Simulation summary

Crystal  System  Method  Remark  Result
4H-carborundum  scandium–hydrogen complex ($\mathrm{Sc_{Si}}$–$\mathrm{H_{i}}$), 4H polytype, 0 charge state, Si site with 4 C neighbors at 1.88–1.89 Å  r2SCAN meta-GGA  -  Bader effective charge of an individual C atom at a distance of 3.2 Å from the defect center -2.72 e; Bader effective charge of an individual C atom at a distance of 3.3 Å from the defect center -2.72 e; avg. Bader charge (2 Si sites, 3.7 Å from defect center) 2.71 e; Bader effective charge of an individual Si atom at a distance of 3.8 Å from the defect center 2.73 e
amorphous HfO$_2$ with 6.7 OH groups/nm²  C atom (bonded to 3 H and Si; one of 3 alike) of intact adsorbed SiMe3F, coverage = 0.84/nm2  r²SCAN on r²SCAN+rVV10 geometries  one small patch, and a learned potential made the glass  ground-state Bader charge of C -0.82 e; QTAIM charge of C in the presence of the core hole, including the hole's charge -1.44 e; gain in QTAIM electron population of the adsorbate due to the core hole (exaggerates the charge transfer) 0.07; initial-state ΔBE(C 1s) range across like atoms (max − min) 0.39 eV
Ru(0001) with 1 ML of H in fcc sites  C atom (in C12H33HfN4, which has no bond to the surface; bonded to 2 H, N and C; C-N 1.46 Å, C-C 1.51 Å) of reacted Hf(NEtMe)4 (turned into C12H33HfN4 (with H from the slab, with no bond to the surface)), coverage = 0.63/nm2  r²SCAN on r²SCAN+rVV10 geometries  other products may be lower; the hole is probably overscreened in this small cell  QTAIM charge of C in the presence of the core hole, including the hole's charge -0.75 e; gain in QTAIM electron population of the adsorbate due to the core hole (exaggerates the charge transfer) 0.27
hydroxylated anatase TiO$_2$(001) at a terminal OH coverage of 4.7 nm⁻²  C atom (bonded to 3 H and N; one of 4 alike) of intact adsorbed SiMe2(NMe2)2, coverage = 0.78/nm2  r²SCAN on r²SCAN+rVV10 geometries  the real surface's full reconstruction is left out; at best metastable, as a reacted form is lower  ground-state Bader charge of C 0.33 e; QTAIM charge of C in the presence of the core hole, including the hole's charge -0.81 e; gain in QTAIM electron population of the adsorbate due to the core hole (exaggerates the charge transfer) 0.14; initial-state ΔBE(C 1s) range across like atoms (max − min) 0.21 eV
OH/H-terminated Si(100)-(2×1) (one of each per dimer, all OH on the same side of the dimer row)  C atom (in a molecule with no bond to the surface; bonded to H and 2 N; C-N 1.32 to 1.35 Å) of intact adsorbed 1,2,4-triazole, coverage = 0.85/nm2  r²SCAN on r²SCAN+rVV10 geometries  the surface is metastable, as it has a lower form  ground-state Bader charge of C 1.09 e; QTAIM charge of C in the presence of the core hole, including the hole's charge -0.20 e; gain in QTAIM electron population of the adsorbate due to the core hole (exaggerates the charge transfer) 0.09